Computed values

When the (0 0 1) face of SnGeO4 in Pmmm (9.8 Å thick film) is calculated with PBEsol+D3(BJ) (remark: doubtful: it includes the strain energy of another functional's geometry), the surface energy is 1.4 J/m2.
We ran WC on the (11-20) face of alpha-Zr2N2S (7.2 Å thick film) (remark: doubtful: it includes the strain energy of another functional's geometry) and found that its surface energy is 1.8 J/m2.
We ran DFT-PBEsol on the (100) surface of TaAlB in Cmcm (9.9 Å film) and found that its surface energy is 3.1 J/m2.
We ran DFT-HSE06 on the (11-20) face of MgPb2Sn2S5 (magnesium lead tin sulfide) in R3m (8.0 Å thick film) and found that its surface energy is 0.1 J/m2.
We ran WC on the (11-20) surface of Al4PAs3 in P3m1 (6.0 Å film) (remark: doubtful: it includes the strain energy of another functional's geometry) and found that its surface energy is 0.8 J/m2.
We ran DFT-r2SCAN on the (0 0 1) face of CoSc2SiGe in C2/m (8.3 Å thick film) and found that its surface energy is 1.3 J/m2.
We ran MACE-MPA-0 (machine-learned potential) on the (10-10) face of intermetallic Zr6SnBi2 in P-62m (13.3 Å thick film) and found that its surface energy is 1.1 J/m2.
We ran DFT-r2SCAN on the (1 0 0) face of BaVNiP2 (barium vanadium nickel phosphide) in I-4m2 (3.9 Å thick film) and found that its surface energy is 1.1 J/m2.
When the (1 0 0) face of BaEr2NiO5 (barium erbium nickel oxide) in Immm (3.7 Å thick film) is calculated with rigid-ion Morse (force field), the surface energy is 1.3 J/m2.
When the (11-20) face of Pb3MgS2Se2 in R3m (8.2 Å thick film) is calculated with DFT-r2SCAN (remark: doubtful: it includes the strain energy of another functional's geometry), the surface energy is 0.3 J/m2.
When the (010) surface of PbHfO3 in P21/m (6.9 Å film) is calculated with DFT-HSE06, the surface energy is 0.8 J/m2.
We ran DFT-r2SCAN on the (1 1 0) face of intermetallic Ta4W5Mo in P4/mmm (6.8 Å thick film) and found that its surface energy is 3.3 J/m2.
When the (11-20) face of CsNaCd2Sb2 (cesium sodium cadmium antimonide) in P-3m1 (9.7 Å thick film) is calculated with DFT (LDA) (remark: doubtful: it includes the strain energy of another functional's geometry), the surface energy is 0.4 J/m2.
When the (100) surface of Nb4CrN5 in I4/m (3.4 Å film) is calculated with DFT-r2SCAN, the surface energy is 1.4 J/m2.
When the (100) surface of Hf4NbC5 in I4/m (14.5 Å film) is calculated with DFT-HSE06 (remark: doubtful: it includes the strain energy of another functional's geometry), the surface energy is 2.6 J/m2.
We ran r²SCAN+SOC on the (11-20) face of Mg2SeTe in P3m1 (13.2 Å thick film) (remark: doubtful: it includes the strain energy of another functional's geometry) and found that its surface energy is 0.4 J/m2.